First-principles data

TiNi7 [P-6m2]
functional: r2SCAN
reflectance trough wavelength: 460 nm
reflectance at the local minimum of the reflection spectrum: 59 %

Sn₂GaZn [R3m, #160]
functional: r2SCAN
reflectance trough wavelength: 520 nm
reflectance at the local minimum of the reflection spectrum: 67 %

AlIr₂Mg [Fm3̄m, #225]
functional: r2SCAN
reflectance trough wavelength: 670 nm
reflectance at the local minimum of the reflection spectrum: 36 %

ordered YPd₂Ga₁.₅Al₀.₅ [P4̄m2, #115]
functional: r2SCAN
reflectance trough wavelength: 420 nm
reflectance at the local minimum of the reflection spectrum: 36 %

RhNi₄Hf [F4̄3m, #216]
functional: r2SCAN
reflectance trough wavelength: 580 nm
reflectance at the local minimum of the reflection spectrum: 58 %

ordered Sn₀.₇₅Ge₀.₂₅ [P4̄m2, #115]
functional: r2SCAN
reflectance trough wavelength: 560 nm
reflectance at the local minimum of the reflection spectrum: 41 %

NdOs2Si2 [I4/mmm]
functional: r2SCAN
reflectance trough wavelength: 390 nm
reflectance at the local minimum of the reflection spectrum: 32 %

Al₈Si [I4/mmm, #139]
functional: r2SCAN
reflectance trough wavelength: 700 nm
reflectance at the local minimum of the reflection spectrum: 82 %

ZrRu4Ga3 [R-3m]
functional: r2SCAN
reflectance trough wavelength: 390 nm
reflectance at the local minimum of the reflection spectrum: 42 %

PtScB₄ [Pbam, #55]
functional: r2SCAN
reflectance trough wavelength: 580 nm
reflectance at the local minimum of the reflection spectrum: 38 %

AuCuBaGe₂ [I4̄m2, #119]
functional: r2SCAN
reflectance trough wavelength: 740 nm
reflectance at the local minimum of the reflection spectrum: 38 %

Sr2RhP [R3m]
functional: r2SCAN+rVV10
reflectance trough wavelength: 580 nm
reflectance at the local minimum of the reflection spectrum: 40 %